First-principles data

crystal & symmetry & method & bulk modulus K [GPa] \\
\hline
AgBiPd6 & P4/mmm & DFT (PBEsol) & 167 \\